Q: What does r²SCAN+rVV10 give for the reaction Hf-O-H* + Zr(NMe2)4 → Hf-O-Zr(NMe2)3* + HNMe2 (next cycle's ligand exchange; following O-H* + HfCl4 → O-HfCl3* + HCl and then O-HfCl3* + H2O → O-HfCl2(OH)* + HCl and then O-HfCl2(OH)* + H2O → O-HfCl(OH)2* + HCl and then O-HfCl(OH)2* + H2O → O-Hf(OH)3* + HCl; the grafted Hf is bonded to one O and one OH of the surface) on α-cristobalite SiO$_2$(101) with single silanols (one OH per surface Si) at 4.9 per nm² (surface supercell of 1.63 nm²)?
A: The d(Zr-O) of the new bond, product is 2.43 angstrom.